At the r2SCAN+rVV10 level, monoclinic TcBr3Cl (space group Cc, #9) shows an average QTAIM atomic volume of Tc of 13.6 Å3, an average QTAIM atomic volume of Br of 31.8 Å3 and an average QTAIM atomic volume of Cl of 30.5 Å3. At the r2SCAN level, cubic intermetallic TiCoCuSn (space group F-43m, #216) shows an average QTAIM atomic volume of Ti of 10.3 Å3, an average QTAIM atomic volume of Co of 15.0 Å3, an average QTAIM atomic volume of Cu of 13.4 Å3 and an average QTAIM atomic volume of Sn of 18.4 Å3. At the r2SCAN+rVV10 level, rhombohedral Na3MgIn3Br8 (sodium magnesium indium bromide) (space group R-3m, #166) shows an average QTAIM atomic volume of Na of 9.5 Å3, an average QTAIM atomic volume of Mg of 6.1 Å3, an average QTAIM atomic volume of In of 31.5 Å3 and an average QTAIM atomic volume of Br of 39.9 Å3. At the r2SCAN level, orthorhombic Ca3MnN4 (calcium manganese nitride) (space group Pnma, #62) shows an average QTAIM atomic volume of Ca of 12.2 Å3, an average QTAIM atomic volume of Mn of 7.8 Å3 and an average QTAIM atomic volume of N of 15.6 Å3. At the r2SCAN+rVV10 level, monoclinic C7H2F4N2O (space group P2_1/c, #14) shows an average QTAIM atomic volume of C of 7.6 Å3, an average QTAIM atomic volume of H of 2.3 Å3, an average QTAIM atomic volume of O of 17.9 Å3, an average QTAIM atomic volume of N of 14.5 Å3 and an average QTAIM atomic volume of F of 15.5 Å3. At the r2SCAN level, tetragonal intermetallic Nb8V (space group I4/mmm, #139) shows an average QTAIM atomic volume of Nb of 18.1 Å3 and an average QTAIM atomic volume of V of 14.1 Å3. At the r2SCAN+rVV10 level, orthorhombic C7H7BrSe (space group Pna2_1, #33) shows an average QTAIM atomic volume of C of 10.8 Å3, an average QTAIM atomic volume of H of 6.2 Å3, an average QTAIM atomic volume of Se of 30.1 Å3 and an average QTAIM atomic volume of Br of 37.4 Å3. At the r2SCAN level, trigonal SrVTeO6 (space group P-31c, #163) shows an average QTAIM atomic volume of Sr of 17.8 Å3, an average QTAIM atomic volume of V of 6.9 Å3, an average QTAIM atomic volume of Te of 8.7 Å3 and an average QTAIM atomic volume of O of 15.0 Å3.